Computed values

According to DFT-HSE06, V(Ni)^× in AlNiTi2 (space group P4/mmm, tetragonal) (32-atom cell, chemical potentials of the pure elements) (remark: doubtful: it includes the strain energy of another functional's geometry) has a defect formation energy of 1.66 eV.
At the DFT-PBEsol level, a neutral Pd-on-Se antisite in Pd8Zn2Se (space group P4/mmm) (44-atom cell, from the pure elements) shows a defect formation energy of 2.61 eV.
At the DFT-PBEsol level, Mg(Zr) (6-fold site) in AlC2Zr3 MAX phase (1/24 substitution) shows a substitution energy of 3.68 eV.
At the DFT-r2SCAN level, NbS2Se6W3 (space group Imm2, orthorhombic) shows a DOS within ~0.4 eV of EF of 0.323 states/eV per atom.
At the DFT-HSE06 level, the (100) surface of Cs2PbCl2At2 (space group I4/mmm) (5.7 Å film) shows a calculated energy gap of 3.68 eV.
At the MACE-MPA-0 (machine-learned potential) level, FeRh2Ge (space group I4/mmm) shows a compression modulus of 205 GPa.
At the DFT-r2SCAN level, Pd substituting for Cu in Ca4Cu (space group Pm-3m) (1 in 8) shows a lattice parameter a of 5.700 Å, a mean dopant-site bond length (CN = 6) of 2.831 Å and a ΔV/V (per-atom volumes) of -0.129 %.
At the vdW-DF3-opt2 level, Pd2Te (space group I4/mmm, tetragonal) shows a cell volume per atom of 17.9 Å³ per atom.
According to PET-OMAD-S (machine-learned potential), Sn(Sb) (site 4 of 6) in a sheet of SSb2SeTe (1/18 substitution) has a substitution energy of -0.24 eV.
At the DFT-HSE06 level, AlNiPt (space group Pnma, orthorhombic) shows a formation enthalpy of -0.81 eV/atom.
According to r2SCAN-L, Cr2MnV (space group I4/mmm, tetragonal) has a DOS within ~0.2 eV of EF of 0.619 states/eV per atom.
According to DFT (LDA), Sc(Ga)^× in Ga2GeO8Sc2 (space group C2/m, monoclinic) (26-atom cell, chemical potentials of the pure elements) (remark: doubtful: it includes the strain energy of another functional's geometry) has a defect formation energy of -4.39 eV.
At the DFT-PBEsol level, F18Ga3NbV2 (space group P-1, triclinic) (remark: doubtful) shows a cell volume per atom of 15.1 Å³ per atom.
According to DFT-PBEsol, GaAlNAs (space group Cm) has a lattice parameter a of 13.38 Å, a cell parameter along the b axis of 3.558 Å and a lattice constant c of 8.467 Å.
According to HSE12, MnO6Pd2 (space group P-31m, trigonal) has a conduction-band effective mass of 0.74 m₀.
According to r2SCAN+SOC, Au2GaSn2(010) surface (space group Cmc21, orthorhombic) (6.5 Å thick) has a DOS within ~0.2 eV of EF of 0.258 states/eV per atom.
According to DFT-HSE06, Ni substituting for Au in Mg2AuSn (space group P4/mmm) (1 in 8) (remark: doubtful) has a DOS within ~0.4 eV of EF of 0.282 states/eV per atom.
At the DFT-PBEsol level, Sc(La) in orthorhombic lanthanum cuprate (1/8 substitution) shows a DOS within ~0.4 eV of EF of 0.168 states/eV per atom.
According to DFT-PBEsol, Br(Se) (6-fold site) in Ba3MgSe8Y3 (space group R-3m, rhombohedral) (1/16 substitution) has a DOS within ~0.4 eV of EF of 0.237 states/eV per atom.
According to vdW-DF-cx, Cd(Mg) (site 1 of 3) in Ga2Mg6Sr (space group P4/mmm, tetragonal) (1/24 substitution) has a DOS within ~0.4 eV of EF of 0.391 states/eV per atom.
At the MACE-MPA-0 (machine-learned potential) level, SrTa2O6 (space group C2/m) shows a GH of 46.60 GPa, a Young's modulus (Voigt–Reuss–Hill average) of 120.0 GPa, a Poisson's ratio νH in the Hill approximation of 0.288, an aggregate compressional wave velocity VP of 4.846 km s⁻¹, a transverse wave speed cT in a polycrystalline solid of 2.645 km s⁻¹ and a ΘD (elastic) of 355.2 K.
At the LDA+U level, Ba2F6Ni(0001) surface (space group P-3m1, trigonal) (9.0 Å thick) shows an electron affinity of 0.94 eV.
According to r2SCAN+SOC, Nb(Mg)^× in MgNbPt2 (space group P4/mmm, tetragonal) (32-atom cell, chemical potentials of the pure elements) (remark: doubtful: it includes the strain energy of another functional's geometry) has a defect formation energy of 1.52 eV.
According to DFT-HSE06, CoO4V(100) surface (space group C2/m, monoclinic) (16.6 Å thick) has a calculated lowest direct bandgap of 2.974 eV.